Task: estimate the SevenNet-l3i5 (machine-learned potential) result for MnCoB₂ (space group I-4m2).
Answer: volume 8.0 Å³ per atom